Relaxed structures from a DFT study of interstitial H near the interface of amorphous Al2O3 on amorphous SiO2

They can include metastable forms and reference structures, such as a clean host or a free molecule. Learned potentials proposed many of the starting structures, and made any amorphous part.

A periodic cell (Al52HO148Si35, net moment 1 μB), relaxed in r2SCAN:
236
Lattice="11 0 0 0 11 0 0 0 24.3453" pbc="T T T"
Al 2.396 8.425 0.026
Al 5.368 1.007 0.119
Al 2.5 2.901 0.126
O 2.888 6.341 0.196
Si 7.137 7.424 0.24
O 4.198 8.717 0.338
O 1.037 1.955 0.352
Si 8.912 5.167 0.431
O 4.075 2.153 0.494
Al 6.007 4.818 0.581
O 2.386 10.311 0.582
Al 0.872 0.22 0.746
Al 10.521 2.821 0.855
O 9.456 1.538 1.192
O 7.659 4.361 1.15
O 6.074 6.551 1.167
Al 9.868 7.764 1.216
O 8.11 8.324 1.229
Al 3.846 10.028 1.589
O 5.161 0.194 1.724
O 9.548 6.053 1.675
O 1.876 8.014 1.675
O 2.626 3.678 1.757
Al 2.387 6.335 1.925
O 5.434 4.101 2.062
Al 4.168 2.945 2.17
O 10.912 3.555 2.414
O 0.635 10.877 2.502
Al 8.516 1.294 2.583
O 10.539 8.537 2.583
Al 7.437 9.108 2.81
O 7.519 10.851 2.791
O 1.194 5.55 2.942
Al 5.44 6.787 2.904
O 5.832 8.469 2.943
Al 1.282 9.203 2.862
Al 7.132 4.124 3.009
Al 10.311 5.153 3.031
O 7.085 2.285 3.102
Al 1.521 3.705 3.187
O 3.693 6.457 3.169
O 3.081 9.88 3.161
Al 5.934 0.868 3.258
O 4.401 1.975 3.617
O 8.752 4.404 3.719
Al 0.313 0.872 3.918
O 6.345 5.605 3.908
O 9.614 1.409 3.984
O 1.601 2.041 3.963
O 8.42 8.396 4.067
Al 10.226 7.999 4.302
O 2.797 4.075 4.397
O 10.211 6.268 4.389
O 1.007 8.551 4.494
Al 3.871 10.284 4.673
O 5.557 10.808 4.656
Al 3.046 5.759 4.76
Al 3.154 2.349 4.987
Al 9.407 2.428 5.428
Al 9.166 5.182 5.414
O 0.253 10.895 5.44
O 10.769 3.536 5.472
O 3.005 0.539 5.582
O 3.574 8.802 5.603
Al 6.22 5.915 5.748
Al 7.837 8.191 5.744
O 4.411 5.688 5.812
O 7.978 6.393 5.935
Al 1.896 8.336 5.959
O 8.35 3.661 6.111
O 2.012 6.587 6.101
O 6.08 7.72 6.13
O 7.976 10.006 6.103
Al 6.502 0.004 6.202
O 9.912 8.415 6.152
Al 9.693 10.447 6.419
O 6.56 1.655 6.503
Al 1.606 0.164 6.571
O 9.522 1.243 6.721
O 3.5 2.975 6.682
O 10.21 5.594 6.907
Al 4.722 8.51 6.896
O 6.096 4.576 7.034
Al 10.903 4.02 7.145
Al 7.076 3.129 7.162
Al 4.345 4.538 7.266
O 1.703 9.537 7.327
O 5.6 9.982 7.254
Al 10.087 7.21 7.513
O 1.26 1.462 7.688
O 1.522 4.272 7.698
Al 1.918 5.972 7.845
Al 2.49 2.824 8.248
O 10.092 10.452 8.173
Al 10.514 1.29 8.334
O 3.606 5.88 8.328
O 10.087 3.069 8.422
O 0.673 7.184 8.377
O 3.981 8.739 8.523
O 8.866 8.009 8.567
O 8.394 5.41 8.891
O 7.254 3.066 8.969
O 4.211 3.6 8.979
Al 2.404 9.361 9.018
Al 5.704 9.586 8.998
Al 8.929 9.661 9.242
O 7.323 10.35 9.314
Al 7.737 6.91 9.391
Al 8.864 3.836 9.46
H 10.062 5.815 9.492
O 6.229 7.879 9.577
O 5.061 0.119 9.695
Al 5.779 3.605 9.848
O 1.89 2.729 9.933
O 2.425 10.856 9.951
Al 3.721 5.341 10.14
O 1.765 5.47 10.119
O 10.842 1.002 10.172
Al 0.65 6.877 10.204
O 1.888 8.215 10.349
O 5.61 5.256 10.418
Al 6.67 0.654 10.485
Al 1.577 1.235 10.818
O 8.3 1.252 10.864
O 9.497 9.871 10.85
O 9.755 4.007 10.959
O 7.81 6.811 11.144
O 4.013 6.872 11.122
Al 4.026 10.829 11.088
Si 9.641 0.422 11.196
O 5.88 2.4 11.151
Al 5.876 6.961 11.223
Al 1.487 3.966 11.254
O 10.386 7.333 11.266
Si 2.941 7.986 11.638
O 3.294 4.15 11.685
O 3.716 9.326 11.868
O 5.835 10.909 11.921
O 3.074 0.975 12.049
O 0.924 2.369 12.202
Si 9.077 7.105 12.164
O 7.57 3.982 12.294
Si 9.157 4.272 12.442
Si 6.405 2.96 12.636
O 0.887 5.001 12.553
O 10.137 0.649 12.716
O 2.051 7.396 12.829
O 6.026 7.753 12.793
O 9.261 5.757 13.037
O 8.598 8.258 13.186
Si 10.771 2.016 13.331
Si 3.669 4.009 13.286
O 5.274 3.86 13.363
Si 6.093 0.232 13.488
O 6.85 1.681 13.527
O 9.735 3.218 13.495
Si 1.626 5.993 13.56
Si 3.226 1.083 13.687
Si 7.089 8.405 13.809
O 3.083 2.663 14.001
O 3.026 5.277 14.062
O 6.884 10.008 14.131
O 4.643 0.482 14.158
O 2.124 0.172 14.427
O 0.646 6.403 14.756
O 0.165 1.72 14.861
O 7.042 7.713 15.27
Si 1.073 0.607 15.584
O 0.243 10.361 16.144
Si 10.971 6.511 16.198
O 9.784 5.431 16.441
O 10.337 7.983 16.447
O 1.871 1.279 16.796
Si 6.859 7.83 16.862
O 5.392 7.259 17.238
O 1.135 6.256 17.28
Si 10.681 9.335 17.257
O 7.07 9.408 17.321
O 8.15 1.179 17.602
O 7.796 6.729 17.589
O 1.691 3.709 17.668
Si 8.839 5.517 17.763
O 3.179 8.268 17.896
O 8.194 4.011 17.962
O 9.434 9.968 18.043
Si 1.875 2.182 18.113
Si 7.954 10.581 18.077
Si 1.855 5.205 18.25
O 3.417 5.644 18.272
Si 4.207 7.072 18.283
O 0.71 8.996 18.442
Si 8.012 2.514 18.587
O 3.301 1.99 18.863
O 9.759 6.05 18.996
Si 2.209 8.972 18.971
O 0.75 1.642 19.179
O 6.524 2.286 19.226
O 2.686 10.475 19.207
O 7.291 10.767 19.56
O 1.12 5.202 19.705
O 9.06 2.416 19.849
O 4.71 7.247 19.834
Si 3.342 0.754 19.912
Si 6.345 0.956 20.157
O 4.845 0.405 20.254
Si 10.682 5.712 20.283
O 2.333 8.107 20.339
Si 0.796 1.351 20.791
O 9.73 4.684 21.085
Si 3.664 7.517 21.051
O 2.375 1.147 21.178
Si 9.612 3.109 21.221
O 10.927 0.098 21.301
O 0.015 6.809 21.389
O 0.123 2.607 21.542
O 6.658 1.365 21.659
O 3.373 6.198 21.921
O 4.31 8.633 22.03
O 9.914 8.937 22.141
O 8.643 2.778 22.467
Si 0.028 7.849 22.608
Si 10.085 10.478 22.556
O 8.64 0.163 22.765
Si 7.735 1.493 22.837
O 1.53 8.368 22.905
O 2.499 4.067 23.24
Si 3.437 5.364 23.3
Si 5.065 9.156 23.326
O 5.145 10.728 23.353
O 6.475 8.366 23.494
O 4.971 4.911 23.594
O 8.024 6.24 23.884
O 10.824 10.487 23.978
O 10.53 7.327 24.059
O 6.894 1.745 24.19
O 10.021 4.191 24.235

A periodic cell (Al52HO148Si35, net moment 1 μB), relaxed in r2SCAN:
236
Lattice="11 0 0 0 11 0 0 0 24.3453" pbc="T T T"
Al 2.399 8.412 0.034
Al 5.363 0.993 0.124
Al 2.511 2.907 0.135
O 2.885 6.336 0.185
Si 7.145 7.415 0.232
O 4.207 8.694 0.341
O 1.06 1.946 0.367
Si 8.916 5.151 0.403
O 4.086 2.157 0.501
Al 6.01 4.811 0.567
O 2.406 10.29 0.597
Al 0.901 0.207 0.758
Al 10.531 2.803 0.843
O 7.664 4.348 1.125
O 9.454 1.532 1.177
O 6.08 6.541 1.154
Al 9.869 7.758 1.225
O 8.109 8.308 1.235
O 9.559 6.035 1.642
Al 3.861 9.989 1.613
O 5.151 0.186 1.731
O 1.875 7.994 1.683
O 2.647 3.701 1.762
Al 2.392 6.31 1.919
O 5.447 4.106 2.06
Al 4.183 2.947 2.172
O 10.93 3.54 2.398
O 0.636 10.852 2.506
Al 8.52 1.27 2.569
O 10.534 8.52 2.6
Al 7.423 9.094 2.817
O 7.509 10.837 2.78
O 1.201 5.536 2.949
Al 5.437 6.777 2.888
O 5.807 8.467 2.919
Al 1.274 9.177 2.877
Al 7.144 4.112 2.985
Al 10.328 5.143 2.991
O 7.093 2.273 3.089
Al 1.528 3.681 3.194
O 3.693 6.436 3.164
O 3.08 9.852 3.181
Al 5.936 0.86 3.255
O 4.428 1.99 3.626
O 8.769 4.378 3.687
Al 0.333 0.866 3.917
O 1.667 1.992 3.893
O 6.379 5.622 3.895
O 9.616 1.363 3.968
O 8.399 8.391 4.077
O 10.182 6.262 4.326
Al 10.209 7.991 4.331
O 2.77 4.068 4.434
O 0.994 8.542 4.521
Al 3.867 10.267 4.69
O 5.552 10.803 4.657
Al 3.02 5.763 4.767
Al 3.172 2.337 4.985
Al 9.142 5.191 5.348
Al 9.43 2.383 5.41
O 10.891 3.337 5.417
O 0.256 10.895 5.455
O 3.006 0.529 5.6
O 3.568 8.796 5.64
Al 6.227 5.955 5.722
O 4.416 5.721 5.779
Al 7.898 8.215 5.788
O 8.002 6.393 5.971
Al 1.879 8.317 5.988
O 8.39 3.65 6.067
O 2 6.579 6.147
O 7.992 10.04 6.099
Al 6.511 0.015 6.19
O 6.114 7.742 6.157
O 9.85 8.342 6.184
Al 9.706 10.44 6.443
O 6.549 1.667 6.497
Al 1.604 0.153 6.588
O 9.506 1.247 6.743
O 3.561 2.963 6.68
O 10.3 5.492 6.736
Al 4.742 8.523 6.917
Al 0.013 3.952 7.031
O 6.111 4.604 6.969
Al 7.075 3.155 7.09
Al 4.359 4.575 7.236
O 5.619 10.006 7.262
O 1.695 9.518 7.361
Al 9.843 6.939 7.612
O 1.279 1.472 7.69
O 1.586 4.244 7.691
Al 1.891 5.954 7.903
Al 2.556 2.807 8.235
O 10.14 10.496 8.186
Al 10.524 1.332 8.333
O 3.63 5.929 8.293
O 10.131 3.138 8.38
O 0.481 6.981 8.467
O 8.789 8.138 8.53
O 4.015 8.788 8.548
O 8.667 5.712 8.7
O 7.303 3.251 8.897
O 4.278 3.664 8.968
Al 2.441 9.407 9.023
Al 5.726 9.651 9.008
Al 8.88 4.053 9.238
Al 8.956 9.731 9.237
O 7.345 10.419 9.338
Al 7.746 7.025 9.399
O 6.235 7.954 9.63
O 5.084 0.177 9.723
Al 5.833 3.654 9.848
O 2.032 2.705 9.929
O 2.449 10.876 9.975
Al 3.786 5.381 10.097
O 1.877 5.52 10.083
O 10.857 1.068 10.175
Al 0.729 6.899 10.242
O 1.926 8.238 10.325
O 5.674 5.311 10.394
Al 6.698 0.678 10.538
H 10.871 4.014 10.585
Al 1.609 1.257 10.822
O 9.553 9.898 10.843
O 8.318 1.259 10.934
O 9.4 4.151 10.894
O 7.813 6.781 11.135
O 4.048 6.89 11.126
Al 4.048 10.858 11.11
Si 9.677 0.447 11.207
O 5.97 2.469 11.165
Al 1.571 3.988 11.211
Al 5.897 6.996 11.236
O 10.354 7.27 11.165
Si 2.978 8.007 11.629
O 3.345 4.172 11.698
O 3.746 9.344 11.871
O 5.828 10.948 11.956
O 3.096 0.985 12.082
Si 9.091 7.12 12.136
O 0.979 2.388 12.193
Si 9.066 4.335 12.48
O 0.929 5.046 12.502
O 7.487 4.101 12.556
O 10.208 0.655 12.718
Si 6.387 2.978 12.709
O 2.053 7.426 12.799
O 6.049 7.77 12.808
O 9.305 5.809 13.054
O 8.614 8.298 13.132
Si 10.819 2.043 13.306
Si 3.633 4.012 13.313
O 9.774 3.242 13.387
O 5.218 3.801 13.448
Si 6.088 0.248 13.528
Si 1.63 6.024 13.544
O 6.86 1.686 13.564
Si 3.216 1.099 13.719
Si 7.121 8.425 13.808
O 3.018 2.676 14.028
O 3.012 5.301 14.075
O 6.888 10.019 14.149
O 4.641 0.512 14.201
O 2.111 0.185 14.452
O 0.635 6.439 14.728
O 0.171 1.778 14.854
O 7.107 7.721 15.264
Si 1.048 0.644 15.591
O 0.2 10.403 16.136
Si 10.97 6.538 16.179
O 9.79 5.45 16.428
O 10.331 8.008 16.43
O 1.834 1.301 16.818
Si 6.886 7.843 16.854
O 5.407 7.294 17.216
O 1.143 6.287 17.251
O 7.095 9.422 17.307
Si 10.681 9.354 17.251
O 8.167 1.188 17.607
O 7.801 6.732 17.593
O 1.712 3.747 17.653
Si 8.853 5.526 17.759
O 3.219 8.334 17.904
O 8.213 4.018 17.961
Si 1.875 2.223 18.121
O 9.447 9.973 18.069
Si 7.968 10.59 18.081
Si 1.869 5.245 18.228
O 3.427 5.694 18.241
Si 4.227 7.115 18.271
O 0.732 9.002 18.41
Si 8.025 2.523 18.593
O 3.307 2.011 18.851
O 9.777 6.066 18.984
Si 2.218 9 18.976
O 0.754 1.724 19.208
O 6.536 2.294 19.23
O 2.64 10.513 19.25
O 7.29 10.77 19.555
O 1.14 5.241 19.688
O 4.725 7.259 19.826
Si 3.34 0.79 19.918
O 9.066 2.424 19.858
O 4.843 0.412 20.23
Si 6.346 0.958 20.153
Si 10.699 5.735 20.274
O 2.343 8.111 20.327
Si 0.809 1.39 20.812
Si 3.672 7.516 21.043
O 9.755 4.697 21.07
O 2.396 1.222 21.189
Si 9.595 3.129 21.233
O 10.987 0.091 21.286
O 0.015 6.831 21.384
O 0.085 2.595 21.602
O 6.647 1.343 21.662
O 3.376 6.191 21.906
O 4.316 8.622 22.031
O 9.925 8.964 22.137
O 8.573 2.845 22.449
Si 10.123 10.505 22.544
Si 0.032 7.869 22.607
O 8.697 0.233 22.735
Si 7.731 1.516 22.83
O 1.54 8.369 22.906
O 2.498 4.062 23.238
Si 3.436 5.36 23.289
Si 5.067 9.145 23.33
O 5.138 10.717 23.357
O 6.485 8.366 23.491
O 4.969 4.905 23.584
O 8.028 6.233 23.866
O 10.854 10.505 23.968
O 10.525 7.351 24.055
O 6.891 1.73 24.19
O 10.031 4.172 24.217

A periodic cell (Al52HO148Si35, charge +1), relaxed in HSE06:
236
Lattice="11 0 0 0 11 0 0 0 24.3453" pbc="T T T"
Al 2.363 8.431 0.044
Al 5.366 1.02 0.119
Al 2.482 2.892 0.14
O 2.878 6.331 0.226
Si 7.11 7.413 0.285
O 1.014 1.961 0.397
O 4.16 8.739 0.368
O 4.055 2.141 0.513
Si 8.89 5.162 0.482
Al 5.995 4.812 0.611
O 2.327 10.315 0.61
Al 0.815 0.228 0.779
Al 10.501 2.82 0.906
O 7.641 4.362 1.208
O 6.047 6.542 1.209
Al 9.85 7.754 1.228
O 9.471 1.519 1.27
O 8.092 8.305 1.27
Al 3.8 10.07 1.582
O 5.148 0.2 1.733
O 9.546 6.046 1.721
O 1.842 8.003 1.688
O 2.607 3.66 1.78
Al 2.372 6.336 1.943
O 5.418 4.077 2.083
Al 4.151 2.926 2.182
O 10.893 3.571 2.463
O 0.604 10.87 2.541
Al 8.495 1.276 2.631
O 10.521 8.508 2.608
Al 7.435 9.084 2.843
O 7.505 10.83 2.836
Al 5.418 6.766 2.937
Al 1.262 9.197 2.868
Al 7.103 4.105 3.033
O 1.195 5.556 3.003
O 5.853 8.426 3.027
O 7.062 2.265 3.132
Al 10.289 5.152 3.089
Al 1.512 3.704 3.198
O 3.668 6.456 3.196
O 3.06 9.879 3.164
Al 5.908 0.852 3.27
O 4.359 1.956 3.636
O 8.718 4.403 3.763
Al 0.275 0.862 3.949
O 6.295 5.565 3.947
O 9.583 1.408 4.044
O 1.531 2.061 4.036
O 8.427 8.356 4.096
Al 10.224 7.963 4.319
O 2.78 4.063 4.415
O 10.213 6.227 4.501
O 0.994 8.535 4.502
Al 3.841 10.277 4.675
O 5.526 10.78 4.656
Al 2.984 5.753 4.76
Al 3.113 2.342 5.002
Al 9.342 2.404 5.488
Al 9.124 5.117 5.456
O 0.232 10.866 5.465
O 2.98 0.53 5.596
O 10.629 3.605 5.597
O 3.542 8.798 5.621
Al 7.772 8.139 5.732
O 4.339 5.693 5.841
Al 6.157 5.879 5.76
O 7.927 6.35 5.966
Al 1.87 8.335 5.97
O 1.932 6.585 6.147
O 7.957 9.943 6.118
O 8.257 3.624 6.16
O 6.038 7.68 6.153
O 9.938 8.404 6.179
Al 6.487 10.956 6.18
Al 9.673 10.398 6.427
O 6.53 1.606 6.462
Al 1.586 0.156 6.579
O 9.503 1.189 6.747
O 3.411 2.987 6.706
Al 4.695 8.499 6.901
O 6.017 4.547 7.066
Al 6.969 3.072 7.168
O 9.975 5.545 7.157
O 5.585 9.958 7.246
Al 10.765 3.976 7.296
Al 4.261 4.542 7.275
O 1.691 9.529 7.358
Al 10.087 7.254 7.526
O 1.22 1.443 7.707
O 1.4 4.266 7.768
Al 1.845 5.955 7.875
H 8.774 5.228 8.221
O 10.053 10.38 8.194
Al 10.492 1.212 8.341
Al 2.418 2.831 8.272
O 3.526 5.88 8.348
O 9.961 2.954 8.52
O 0.586 7.114 8.469
O 3.99 8.744 8.543
O 8.819 7.911 8.614
O 7.091 2.936 8.966
O 4.113 3.608 8.983
Al 2.437 9.412 9.025
Al 5.693 9.603 8.99
O 8.283 5.194 9.073
Al 8.861 9.613 9.244
O 7.305 10.4 9.261
Al 7.672 6.828 9.438
O 6.237 7.899 9.601
O 5.056 0.16 9.652
Al 8.747 3.371 9.781
Al 5.672 3.623 9.817
O 1.837 2.743 9.966
O 2.466 10.891 9.963
O 10.904 0.924 10.174
Al 3.661 5.359 10.156
O 1.72 5.495 10.177
Al 6.668 0.766 10.347
Al 0.706 6.945 10.284
O 5.567 5.283 10.369
O 1.898 8.283 10.359
O 8.413 1.477 10.572
Al 1.613 1.242 10.852
O 9.331 9.951 10.865
O 9.96 3.99 10.976
Si 9.632 0.485 11.131
O 5.853 2.431 11.125
O 3.993 6.896 11.13
O 10.279 7.264 11.148
Al 4.071 10.873 11.081
O 7.742 6.735 11.173
Al 5.835 6.992 11.236
Al 1.418 3.969 11.283
Si 2.957 8.037 11.648
O 3.286 4.175 11.664
O 5.941 10.98 11.839
O 3.757 9.363 11.857
O 3.119 1.013 12.046
O 7.724 3.876 12.018
Si 9.032 7.075 12.145
O 0.921 2.315 12.256
Si 9.282 4.271 12.429
Si 6.465 3.02 12.553
O 0.9 4.987 12.625
O 9.963 0.736 12.675
O 2.005 7.415 12.775
O 6.011 7.809 12.778
O 9.249 5.745 13.029
O 5.386 4.004 13.244
Si 3.755 4.084 13.239
O 8.588 8.238 13.153
Si 6.173 0.288 13.416
Si 10.737 1.993 13.359
O 6.908 1.756 13.456
O 9.76 3.246 13.548
Si 1.664 6.015 13.578
Si 3.305 1.145 13.681
Si 7.087 8.445 13.79
O 3.236 2.731 13.976
O 3.109 5.352 14.011
O 4.727 0.516 14.088
O 6.955 10.062 14.058
O 2.212 0.259 14.445
O 0.709 6.436 14.778
O 0.109 1.601 14.858
O 7.003 7.772 15.248
Si 1.124 0.599 15.602
Si 0.007 6.525 16.215
O 0.4 10.295 16.155
O 9.827 5.435 16.429
O 10.36 7.989 16.451
O 1.852 1.356 16.793
Si 6.872 7.858 16.852
O 1.171 6.277 17.287
O 5.414 7.302 17.271
Si 10.733 9.329 17.267
O 7.12 9.427 17.3
O 7.819 6.733 17.519
O 8.157 1.206 17.569
O 1.709 3.746 17.712
Si 8.852 5.521 17.733
O 8.192 4.024 17.918
O 3.207 8.301 17.943
O 9.485 10.031 17.984
Si 7.992 10.61 18.048
Si 1.88 2.216 18.138
Si 1.88 5.242 18.278
O 3.441 5.677 18.293
Si 4.232 7.102 18.318
O 0.714 8.962 18.481
Si 8.014 2.534 18.559
O 3.311 1.994 18.857
O 9.75 6.052 18.978
Si 2.214 8.977 19.013
O 0.763 1.665 19.199
O 6.532 2.294 19.203
O 2.643 10.494 19.243
O 7.321 10.787 19.525
O 1.125 5.263 19.718
O 9.065 2.448 19.814
Si 3.346 0.767 19.912
O 4.731 7.251 19.87
Si 6.351 0.956 20.119
O 4.854 0.392 20.199
Si 10.671 5.743 20.273
O 2.354 8.111 20.373
Si 0.811 1.365 20.808
O 9.745 4.698 21.073
Si 3.679 7.509 21.079
O 2.397 1.191 21.183
Si 9.6 3.127 21.196
O 10.979 0.094 21.336
O 10.966 6.849 21.378
O 0.094 2.601 21.549
O 6.637 1.345 21.632
O 3.381 6.194 21.952
O 4.306 8.621 22.071
O 9.885 8.964 22.161
O 8.594 2.822 22.42
Si 10.981 7.857 22.619
Si 10.086 10.501 22.565
O 8.661 0.225 22.744
Si 7.716 1.523 22.797
O 1.483 8.356 22.941
O 2.489 4.066 23.268
Si 3.43 5.359 23.328
Si 5.047 9.156 23.362
O 5.121 10.726 23.381
O 4.958 4.901 23.631
O 6.452 8.368 23.555
O 7.986 6.221 23.939
O 10.784 10.491 24.008
O 10.465 7.314 24.058
O 6.882 1.761 24.16
O 9.979 4.171 24.284

A periodic cell (Al52HO148Si35, net moment 1 μB), relaxed in HSE06:
236
Lattice="11 0 0 0 11 0 0 0 24.3453" pbc="T T T"
Al 2.368 8.466 0.043
Al 5.363 1.016 0.125
Al 2.484 2.897 0.136
O 2.889 6.322 0.224
Si 7.114 7.406 0.281
O 1.015 1.964 0.38
O 4.168 8.735 0.354
O 4.053 2.141 0.504
Si 8.883 5.152 0.47
Al 5.989 4.807 0.613
O 2.359 10.325 0.607
Al 0.842 0.232 0.777
Al 10.499 2.817 0.899
O 7.636 4.354 1.194
O 6.052 6.534 1.201
Al 9.85 7.749 1.228
O 8.098 8.308 1.25
O 9.455 1.525 1.25
Al 3.826 10.044 1.606
O 5.148 0.205 1.733
O 9.543 6.04 1.697
O 1.854 8.018 1.677
O 2.606 3.657 1.769
Al 2.374 6.346 1.938
O 5.413 4.066 2.073
Al 4.144 2.922 2.185
O 10.893 3.565 2.45
O 0.615 10.875 2.529
Al 8.496 1.288 2.628
O 10.528 8.513 2.594
Al 7.429 9.1 2.82
O 7.504 10.843 2.819
Al 5.416 6.79 2.94
O 5.829 8.463 2.929
Al 1.262 9.198 2.874
Al 7.094 4.112 3.042
O 1.185 5.556 2.962
O 7.059 2.271 3.13
Al 10.279 5.146 3.071
Al 1.512 3.716 3.191
O 3.665 6.475 3.193
O 3.06 9.879 3.173
Al 5.906 0.859 3.279
O 4.361 1.959 3.636
O 8.714 4.406 3.747
Al 0.286 0.866 3.946
O 6.274 5.567 3.929
O 9.594 1.407 4.025
O 1.547 2.066 4.006
O 8.421 8.364 4.059
Al 10.216 7.964 4.314
O 2.798 4.083 4.39
O 10.207 6.23 4.455
O 0.984 8.533 4.496
Al 3.838 10.274 4.693
O 5.524 10.781 4.654
Al 2.996 5.771 4.769
Al 3.104 2.354 5.001
O 0.239 10.862 5.448
Al 9.374 2.378 5.494
Al 9.132 5.131 5.456
O 2.977 0.54 5.593
O 10.678 3.543 5.598
O 3.514 8.798 5.622
Al 7.766 8.14 5.701
Al 6.156 5.897 5.765
O 4.324 5.76 5.878
O 7.919 6.356 5.913
O 6.01 7.732 5.948
Al 1.845 8.332 5.976
O 1.909 6.577 6.112
O 7.957 9.936 6.094
O 8.302 3.61 6.152
O 9.92 8.392 6.169
Al 6.492 10.937 6.186
Al 9.673 10.363 6.437
O 6.561 1.583 6.478
Al 1.583 0.153 6.574
O 9.516 1.153 6.74
O 3.357 3.008 6.693
O 5.978 4.467 6.941
Al 4.703 8.447 6.873
O 10.04 5.562 7.045
Al 6.998 3.07 7.145
O 5.573 9.925 7.226
Al 10.701 3.973 7.303
Al 4.246 4.54 7.278
O 1.65 9.53 7.349
Al 10.003 7.218 7.537
O 1.226 1.408 7.729
O 1.343 4.247 7.797
Al 1.782 5.935 7.819
O 10.026 10.35 8.211
Al 10.491 1.171 8.345
Al 2.385 2.833 8.279
O 3.447 5.843 8.36
O 0.554 7.109 8.448
O 9.975 2.896 8.531
O 3.94 8.732 8.49
O 8.763 7.893 8.623
O 7.125 3.046 8.938
O 4.116 3.58 8.959
Al 2.409 9.402 9.006
Al 5.655 9.629 8.978
Al 7.429 6.742 9.222
Al 8.797 9.576 9.243
O 7.283 10.455 9.204
O 8.576 5.157 9.36
O 5.021 0.176 9.645
O 6.143 8.065 9.73
Al 8.784 3.346 9.794
Al 5.677 3.658 9.787
H 9.287 5.544 9.884
O 1.807 2.733 9.982
O 2.45 10.869 9.974
O 10.896 0.882 10.194
Al 3.61 5.359 10.175
O 1.662 5.492 10.232
Al 0.687 6.957 10.247
Al 6.649 0.762 10.327
O 5.516 5.299 10.372
O 1.865 8.293 10.361
O 8.404 1.478 10.547
Al 1.602 1.226 10.86
O 9.264 9.94 10.867
O 10.098 3.89 11.041
Si 9.6 0.467 11.122
O 5.875 2.434 11.079
O 7.662 6.773 11.074
O 3.95 6.899 11.148
O 10.222 7.186 11.076
Al 4.05 10.852 11.075
Al 5.806 7.062 11.231
Al 1.305 3.957 11.281
O 3.249 4.164 11.654
Si 2.916 8.037 11.656
O 5.928 10.971 11.824
O 3.705 9.367 11.898
O 3.134 1.02 12.038
O 7.793 3.814 11.985
Si 8.94 7.056 12.05
O 0.916 2.246 12.301
Si 9.333 4.238 12.448
Si 6.488 3.013 12.507
O 9.889 0.734 12.676
O 0.881 4.933 12.698
O 1.954 7.401 12.774
O 5.971 7.791 12.827
O 9.201 5.737 12.961
O 8.56 8.211 13.103
O 5.403 4.001 13.189
Si 3.764 4.084 13.204
Si 6.172 0.281 13.396
O 6.904 1.75 13.429
Si 10.708 1.95 13.375
O 9.776 3.239 13.608
Si 1.667 5.995 13.583
Si 3.32 1.154 13.667
Si 7.083 8.438 13.779
O 3.267 2.738 13.976
O 3.132 5.356 13.993
O 6.958 10.059 14.047
O 4.734 0.509 14.087
O 2.227 0.271 14.442
O 0.739 6.427 14.809
O 0.057 1.516 14.872
O 7.045 7.782 15.255
Si 1.137 0.578 15.597
Si 0.018 6.521 16.227
O 0.475 10.252 16.181
O 9.836 5.432 16.443
O 10.36 7.981 16.469
O 1.846 1.373 16.779
Si 6.889 7.863 16.849
O 1.168 6.287 17.32
O 5.424 7.314 17.266
Si 10.753 9.317 17.278
O 7.137 9.43 17.309
O 7.823 6.735 17.535
O 8.167 1.214 17.568
O 1.727 3.755 17.713
Si 8.86 5.526 17.743
O 8.195 4.031 17.928
O 3.212 8.305 17.943
O 9.508 10.05 17.971
Si 8.009 10.617 18.043
Si 1.888 2.221 18.125
Si 1.89 5.247 18.292
O 3.45 5.685 18.3
Si 4.244 7.11 18.315
O 0.71 8.944 18.511
Si 8.023 2.538 18.561
O 3.321 1.986 18.84
O 9.759 6.054 18.989
Si 2.218 8.971 19.019
O 0.774 1.676 19.191
O 6.541 2.295 19.203
O 2.643 10.491 19.244
O 7.34 10.791 19.523
O 1.133 5.251 19.732
O 9.075 2.45 19.813
Si 3.354 0.764 19.901
O 4.748 7.257 19.865
Si 6.362 0.953 20.116
O 4.864 0.388 20.182
Si 10.68 5.741 20.284
O 2.369 8.102 20.374
Si 0.822 1.376 20.8
O 9.745 4.7 21.078
Si 3.698 7.51 21.081
O 2.409 1.199 21.171
Si 9.607 3.128 21.2
O 10.983 0.108 21.319
O 10.98 6.847 21.385
O 0.107 2.612 21.542
O 6.647 1.337 21.627
O 3.402 6.195 21.95
O 4.323 8.633 22.057
O 9.91 8.973 22.144
O 8.6 2.812 22.415
Si -0.001 7.867 22.62
Si 10.104 10.509 22.558
O 8.671 0.22 22.741
Si 7.72 1.514 22.8
O 1.503 8.365 22.931
O 2.499 4.064 23.254
Si 3.44 5.357 23.329
Si 5.06 9.156 23.358
O 5.144 10.726 23.375
O 6.458 8.357 23.541
O 4.969 4.895 23.619
O 7.994 6.22 23.924
O 10.818 10.506 23.988
O 10.481 7.335 24.056
O 6.88 1.756 24.153
O 9.975 4.165 24.268
